At the GGA-PBE level, W5HfSi9 (Fmm2) shows a ΔHf of -0.21 eV/atom.
At the r²SCAN level, CsLiH4SO5 (Cm) (remark: doubtful: it includes the strain energy of another functional's geometry) shows a ΔHf of -1.51 eV/atom.
According to GGA-PBE, GeSb₂S₄ (R3m) (remark: doubtful: it includes the strain energy of another functional's geometry) has a ΔHf of -0.19 eV/atom.
At the GGA-PBE level, Pb₂TiSiO₆ (P4/mmm) (remark: doubtful: it includes the strain energy of another functional's geometry) shows a ΔHf of -1.99 eV/atom.